## N on O's site near the interface of amorphous Al2O3 on β-Ga2O3(-201), 5.9 Å into the β-Ga2O3 from interface 1
HISS results
remark: one site in one model; the same calculation in HSE06 missed its lab check
defect transition energy (+1/0) measured upward from the top of the β-Ga2O3 valence band: 1.72 eV
defect transition energy (0/-1) measured upward from the top of the β-Ga2O3 valence band: 2.38 eV